formula; symmetry; system; method; remark; result
cubic AlNiRuNb; F-43m; Au_Ru, substitution level 1/8; hybrid DFT (HSE06); -; DOS within ~0.4 eV of EF 0.625 states/eV per atom
Ti6InBi; Amm2; -; hybrid DFT (HSE06); -; DOS within ~0.4 eV of EF 0.859 states/eV per atom
rhombohedral GeSi8C; R3m; Pb_Si (site 1 of 8), substitution level 1/32; hybrid DFT (HSE06); -; DOS within ~0.4 eV of EF 0.052 states/eV per atom
trigonal ordered SrNi2Ge0.5Si0.5; P-3m1; (10-10) surface, thickness t = 3.5 Å; DFT-PBEsol; -; work function 3.73 eV
rhombohedral Rh2CoSeS3; R-3m; -; HSE03; -; DOS within ~0.4 eV of EF 0.519 states/eV per atom
Ga4Al4Te3Se5; P3m1; Sb substituting for Se (site 2 of 5), 1 in 20; DSH; -; "calculated maximum bandgap in the neighbourhood of the Fermi energy 1.010 eV; calculated electronic gap between occupied and empty levels 0.410 eV; total magnetic moment per cell 1 Bohr magnetons; largest atomic spin magnetic moment 0.212 Bohr magnetons"
Zn3CdTa2N6; C2; -; PET-OMAD-S (machine-learned potential); doubtful: the cell and its end members may not have kept one structure; E_mix (ref. Cd2TaN3 and Zn2TaN3, both C2/m) -36.62 meV per atom
monoclinic Ga6InTl3Mg6; C2; -; DFT (r2SCAN); -; calculated band-gap energy 0.00 eV
hexagonal PbSe; P6_3/mmc; (10-10) surface, thickness t = 3.6 Å; r2SCAN+rVV10; -; E_surf 0.60 J/m2
tetragonal In8Ag; I4/mmm; (100) surface, thickness t = 9.8 Å; DFT-PBEsol; -; DOS within ~0.2 eV of EF 0.368 states/eV per atom
orthorhombic Ru6ZrHf5; Cmmm; Zr_Hf^0 (site 3 of 3), calculated in a cell of 36 atoms; optB88-vdW; -; DOS within ~0.4 eV of EF 0.315 states/eV per atom
MnP-type NiSi; Pnma; neutral Si vacancy, 32-atom cell, Si-rich; DFT (r2SCAN); -; formation energy 1.77 eV